[r2SCAN] VNi14Pt (P4/mmm): shortest Ni–Ni bond length = 2.45 Å, nearest-neighbour Ni–Pt distance = 2.50 Å, nearest-neighbour V–Ni distance = 2.50 Å
[r2SCAN] NiRhPt2 (Cmmm): nearest-neighbour Ni–Rh distance = 2.70 Å, shortest Pt–Pt bond length = 2.70 Å
[r2SCAN+rVV10] SnP2Se3S3 (R3): nearest-neighbour P–S distance = 2.04 Å, nearest-neighbour P–Se distance = 2.18 Å, nearest-neighbour Sn–S distance = 2.62 Å
[r2SCAN] Ca2Pd5Ge2 (P4/mmm): nearest-neighbour Pd–Ge distance = 2.44 Å, nearest-neighbour Ca–Pd distance = 2.93 Å, shortest Pd–Pd bond length = 2.93 Å, nearest-neighbour Ca–Ge distance = 3.25 Å
[r2SCAN] Mg2Pt9In (P4/mmm): nearest-neighbour Mg–Pt distance = 2.77 Å, shortest Pt–Pt bond length = 2.77 Å, nearest-neighbour Pt–In distance = 2.80 Å
[r2SCAN] NbPtAl (P63/mmc): nearest-neighbour Pt–Al distance = 2.59 Å, shortest Nb–Nb bond length = 2.73 Å
[r2SCAN+rVV10] C7H8MnN4O3 (P-1): nearest-neighbour O–H distance = 0.98 Å, nearest-neighbour N–H distance = 1.02 Å, nearest-neighbour C–H distance = 1.08 Å, shortest N–N bond length = 1.16 Å, nearest-neighbour C–O distance = 1.26 Å, shortest C–C bond length = 1.38 Å
[r2SCAN] Y2NiAl7 (I41md): nearest-neighbour Ni–Al distance = 2.30 Å, shortest Al–Al bond length = 2.46 Å, nearest-neighbour Y–Al distance = 3.07 Å
[r2SCAN] Ca2MgPd3As4 (P-4m2): nearest-neighbour Pd–As distance = 2.48 Å, nearest-neighbour Mg–As distance = 2.65 Å, nearest-neighbour Ca–As distance = 3.23 Å
[r2SCAN] ScZrZn2 (P4/mmm): nearest-neighbour Sc–Zn distance = 2.85 Å, nearest-neighbour Zr–Zn distance = 2.91 Å
[r2SCAN+rVV10] Sr2CaSnSe4 (P2/m): nearest-neighbour Ca–Se distance = 3.00 Å, nearest-neighbour Sn–Se distance = 3.03 Å, nearest-neighbour Sr–Se distance = 3.08 Å
[r2SCAN] Y4RhIr (C2/c): nearest-neighbour Y–Rh distance = 2.80 Å, nearest-neighbour Y–Ir distance = 2.81 Å